First-principles data

- In3GaAl3N7 (R3m), neutral Al vacancy (site 2 of 3), 42-atom cell: r²SCAN (remark: doubtful: the moment doesn't fit the electron count, so bands are partly filled on this k-mesh) calculated gap between the highest occupied and lowest unoccupied levels 0.000 eV
- KMg2Cd2As3 (R-3m), neutral Ar at an interstitial site (Ar_i), 32-atom supercell, referenced to the pure elements: AM05 (remark: doubtful: it includes the strain energy of another functional's geometry) formation enthalpy 2.2 eV
- W2Mo2Ir3Pt (Pmm2), neutral vacancy on the Mo sublattice (VMo), calculated in a cell of 32 atoms: HSE06 electronic DOS in a window of about ±0.4 eV centered on the Fermi energy 0.542 states/eV per atom
- MnFeCo2 (P4/mmm), Zn incorporated on the Fe sublattice (ZnFe), 1 in every 8 substituted: r²SCAN electronic DOS in a window of about ±0.4 eV centered on the Fermi energy 0.578 states/eV per atom, spin polarization P close to the Fermi level 1.79 %, net spin magnetization integrated over the cell 69.27 Bohr magnetons, maximum site-projected spin moment 3.179 Bohr magnetons
- In7NP6 (Cm), Sb incorporated on the P sublattice (SbP) (site 3 of 3), 1 in every 12 substituted: mBEEF calculated gap between the highest occupied and lowest unoccupied levels 0.000 eV
- Cs3Rb2I5 (C2/m): PET-MAD-S 1.6 (machine-learned potential) GH 5.38 GPa, Hill Young's modulus EH 13.44 GPa, Poisson's ratio (Voigt–Reuss–Hill average) 0.250, isotropic aggregate VP 2.112 km/s, transverse wave speed cT in a polycrystalline solid 1.219 km/s, θD from the mean sound velocity 105.8 K
- Ni3PdAu3In2 (Cm): HSEsol electronic DOS in a window of about ±0.4 eV centered on the Fermi energy 0.325 states/eV per atom, energy relative to the composition-weighted average of Pd4Au3In2 and Ni4Au3In2 in their C2/m forms 21.49 meV per atom
- CaLa2Ni4Ga2 (C2/m): r²SCAN electronic DOS in a window of about ±0.2 eV centered on the Fermi energy 0.612 states/eV per atom
- Rh3CoAl4 (P4/mmm): PBEsol length of lattice vector a 2.943 Å, lattice constant c 11.71 Å
- La2Au4Ag3, (001) thin film, thickness ≈ 7 Å, indices referred to the ordered cell: PBEsol (remark: doubtful) work function Φ 3.9 eV
- MnFe2Ni (P3m1): PBEsol softest optical mode frequency at q = 0 (negative if unstable) 134.6 1/cm
- InRhBr6 (C2): optB86b-vdW (remark: doubtful: it includes the strain energy of another functional's geometry) formation energy per atom -0.9 eV/atom